Simulation summary

[DFT-PBE] ordered Zr0.5Ti0.5As [No. 156], P3m1-type order, 23% pairs of dissimilar atoms (remark: doubtful: it includes the strain energy of another functional's geometry): E_rel (reference: P-6m2 ordering, 27% unlike pairs) = 1.794 meV/atom